Computed values

When As on the Hf site (As<sub>Hf</sub>) in monoclinic HfO<sub>2</sub> (net spin 0 μB at charge -3 and 1 μB at charge -4) is calculated with r2SCAN (remark: one charge is never the lowest (negative U); the same atoms are lower as another defect; a lower electronic state was found; it has rearranged away from the named sites; one vibration describes it poorly; one charge would lose its carrier to a band; from an extrapolated curve; such barriers missed their lab check, and real ones can be far lower), the Marcus-theory energy barrier to electron capture, initial charge -3 is 0.82 eV. We ran HISS on Ta on Ga's site in wurtzite GaN (space group P63mc) (net spin 0 μB at charge +2 and 1 μB at charge +1) (remark: such barriers missed their lab check, and real ones can be far lower) and found that its Marcus-theory energy barrier to electron capture, initial charge +2 is 0.00 eV, its E<sub>b</sub>,p (classical, CC diagram, q = +1 before capture) is 2.18 eV and its Marcus barrier for hole capture in charge state +1 is 2.17 eV. We ran HSE06 on the Ag-H pair (Ag<sub>Si</sub>–H<sub>i</sub>) in Si (net spin 2 μB at charge 0 and 1 μB at charge -1) (remark: the spin is unsure; such barriers missed their lab check, and real ones can be far lower) and found that its Marcus-theory energy barrier to electron capture, initial charge 0 is 0.10 eV and its Marcus barrier for hole capture in charge state -1 is 0.66 eV. We ran HSE06 on Ir at an interstitial site (Ir<sub>i</sub>) in β-Si<sub>3</sub>N<sub>4</sub> (net spin 0 μB at charge -1 and 1 μB at charge -2) (remark: one charge is never the lowest (negative U); from an extrapolated curve; such barriers missed their lab check, and real ones can be far lower) and found that its Marcus-theory energy barrier to electron capture, initial charge -1 is 0.09 eV and its Marcus barrier for hole capture in charge state -2 is 1.82 eV. We ran HISS on Ni on the Si site (Ni<sub>Si</sub>) in 4H-SiC (on the hexagonal site of Si, net spin 3 μB at charge -1 and 2 μB at charge -2) (remark: such barriers missed their lab check, and real ones can be far lower) and found that its Marcus-theory energy barrier to electron capture, initial charge -1 is 0.71 eV. When Pb on Si's site in α-quartz SiO2 (space group P3221) (net spin 1 μB at charge -1 and 0 μB at charge -2) is calculated with DD-r2SCAN (remark: other motions may carry the capture; one vibration describes it poorly; such barriers missed their lab check, and real ones can be far lower), the Marcus-theory energy barrier to electron capture, initial charge -1 is 0.40 eV. We ran DD-r2SCAN on Ag on Ti's site in rutile TiO2 (space group P42/mnm) (net spin 0 μB at charge -1 and 1 μB at charge -2, in a metastable form at charge -2) (remark: the spin is unsure; a lower electronic state was found; depends on the cell's size; such barriers missed their lab check, and real ones can be far lower) and found that its Marcus-theory energy barrier to electron capture, initial charge -1 is 0.39 eV. When Re on Zr's site in monoclinic ZrO2 (space group P21/c) (net spin 1 μB at charge +2 and 2 μB at charge +1) is calculated with HSE06 (remark: the host also self-traps holes; such barriers missed their lab check, and real ones can be far lower), the Marcus barrier for hole capture in charge state +1 is 0.26 eV. We ran r2SCAN on Fe on the Ga site (Fe<sub>Ga</sub>) in beta-Ga<sub>2</sub>O<sub>3</sub> (space group C2/m, no. 12) (on the Ga site with 6 O neighbours at a mean 2.00 Å, net spin 4 μB at charge +1 and 5 μB at charge 0) (remark: the spin is unsure; from an extrapolated curve; such barriers missed their lab check, and real ones can be far lower) and found that its Marcus-theory energy barrier to electron capture, initial charge +1 is 0.66 eV. When C at an interstitial site (C<sub>i</sub>) in α-Al<sub>2</sub>O<sub>3</sub> (space group R-3c, no. 167) (net spin 1 μB at charge +1 and 0 μB at charge 0, in a metastable form at charge 0) is calculated with HISS (remark: one charge is never the lowest (negative U); one vibration describes it poorly; the carrier changes its orbital on the way; such barriers missed their lab check, and real ones can be far lower), the Marcus-theory energy barrier to electron capture, initial charge +1 is 0.25 eV and the Marcus barrier for hole capture in charge state 0 is 0.41 eV. When C on Si's site next to a vacancy of Si in zinc-blende SiGe (space group F-43m) (an ordered alloy, net spin 1 μB at charge -1 and 0 μB at charge -2) is calculated with HISS (remark: the spin is unsure; the same atoms are lower as another defect; a lower electronic state was found; a real capture probably passes through an excited state; such barriers missed their lab check, and real ones can be far lower), the Marcus-theory energy barrier to electron capture, initial charge -1 is 0.00 eV and the Marcus barrier for hole capture in charge state -2 is 0.69 eV. We ran DD-r2SCAN on Pt on the Hf site (Pt<sub>Hf</sub>) in ZrHfO<sub>4</sub> (space group Pc, no. 7) (net spin 0 μB at charge -2 and 1 μB at charge -3, in a metastable form at charge -3) (remark: one charge is never the lowest (negative U); the host also self-traps holes; such barriers missed their lab check, and real ones can be far lower) and found that its Marcus barrier for hole capture in charge state -3 is 2.28 eV. We ran HISS on interstitial O in bixbyite In2O3 (space group Ia-3) (net spin 0 μB at charge +2 and 1 μB at charge +1, in a metastable form at charge +2) (remark: a lower electronic state was found; one vibration describes it poorly; the host also self-traps holes; from an extrapolated curve; such barriers missed their lab check, and real ones can be far lower) and found that its Marcus barrier for hole capture in charge state +1 is 0.45 eV. When a vacancy of In next to a vacancy of O in InGaZnO4 (space group P2/m) (with its cations ordered, on the In site with 6 O neighbours at a mean 2.19 Å and the O site with 3 In + 1 Zn neighbours at a mean 2.12 Å, net spin 1 μB at charge +2 and 2 μB at charge +1, in a metastable form at charge +2) is calculated with HISS (remark: may be a broken-symmetry spin state; one charge is never the lowest (negative U); other motions may carry the capture; from an extrapolated curve; such barriers missed their lab check, and real ones can be far lower), the Marcus-theory energy barrier to electron capture, initial charge +2 is 1.06 eV. We ran DD-r2SCAN on a substitutional Au atom (Au<sub>Ge</sub>) in Ge (net spin 1 μB at charge 0 and 0 μB at charge -1) (remark: the spin is unsure; such barriers missed their lab check, and real ones can be far lower) and found that its Marcus-theory energy barrier to electron capture, initial charge 0 is 1.00 eV and its Marcus barrier for hole capture in charge state -1 is 0.22 eV. When a substitutional F atom (F<sub>C</sub>) in diamond (C) (net spin 0 μB at charge +1 and 1 μB at charge 0) is calculated with r2SCAN (remark: such barriers missed their lab check, and real ones can be far lower), the Marcus barrier for hole capture in charge state 0 is 0.97 eV.